{"compound": "Ir", "space_group": "Fm-3m", "system": "randomly placed Si atoms on Ir sites, 12.0 per 100 lattice sites", "method": "LDA on PBEsol geometries", "N(E_F) [states/(eV atom)]": 0.83}
{"compound": "CuAl2", "space_group": "I4/mcm", "system": "freestanding nanowire (growth direction [100], diameter 0.6 nm), 12 atoms per unit cell, composition Al8Cu4", "method": "r²SCAN", "remark": "partly reconstructed from the ideal cut", "N(E_F) [states/(eV atom)]": 0.465}
{"compound": "TiN", "space_group": "Fm-3m", "system": "free-standing 0.48 nm diameter [100] nanowire, 8 atoms per repeat, as Ti4N4", "method": "PBEsol on rescaled r2SCAN geometries", "N(E_F) [states/(eV atom)]": 0.399}
{"compound": "W", "space_group": "Im-3m", "system": "free-standing (110) nanofilm (thickness 0.45 nm), thickness of 2 atomic planes", "method": "r²SCAN", "N(E_F) [states/(eV atom)]": 0.879}